{"compound": "NaZn2InTe4", "space_group": "R-3m", "method": "r2SCAN", "net magnetic moment [μB/atom]": 0.00}
{"compound": "orthorhombic TiGeSi", "space_group": "Cmcm, #63", "method": "r2SCAN+rVV10", "density [g/cm³]": 5.48, "energy above competing phases [meV/atom]": 36, "cohesive energy [eV/atom]": 5.11, "states at Fermi level [per eV per atom]": 0.23}
{"compound": "TlNO3", "space_group": "Pnma", "method": "r2SCAN+rVV10", "formation energy [eV/atom]": -0.62, "lab value": "TlNO3 (orthorhombic, Pnma): formation enthalpy -242 kJ/mol (298 K)"}
{"compound": "trigonal Ba4Ac2GeTe5", "space_group": "P-3m1, #164", "method": "r2SCAN+rVV10", "formation energy [eV/atom]": -1.88}
{"compound": "hexagonal MnCl", "space_group": "P63/mmc, #194", "method": "r2SCAN+U", "largest atomic moment [μB]": 4.48, "magnetisation [T]": 0.00, "lead of parallel spins over the best other order [meV per magnetic atom]": -76}
{"compound": "orthorhombic UNi4Si", "space_group": "Cmmm, #65", "method": "r2SCAN", "density [g/cm³]": 10.41, "energy above competing phases [meV/atom]": -59, "cohesive energy [eV/atom]": 5.27, "states at Fermi level [per eV per atom]": 0.79}
{"compound": "orthorhombic Zn2FeOCl5", "space_group": "Pmm2, #25", "method": "r2SCAN+U+rVV10", "largest atomic moment [μB]": 3.85, "magnetisation [T]": 0.00, "lead of parallel spins over the best other order [meV per magnetic atom]": -153}
{"compound": "KMgBe3N3", "space_group": "P-31m", "method": "r2SCAN+rVV10", "density [g/cm³]": 2.52, "energy above competing phases [meV/atom]": 215, "cohesive energy [eV/atom]": 4.45}